Simulation summary

| compound | symmetry | method | result |
|---|---|---|---|
| NdGaC | C2/m, #12 | r2SCAN | product of λ and the phonons' mean square energy in r2SCAN 364 meV²; logarithmic mean energy of the phonons that couple in r2SCAN 19.7 meV |
| half-Heusler MgPdSb | F-43m, #216 | r2SCAN | product of λ and the phonons' mean square energy in r2SCAN 97 meV²; logarithmic mean energy of the phonons that couple in r2SCAN 13.4 meV; thermodynamic critical field at 0 K 0 mT |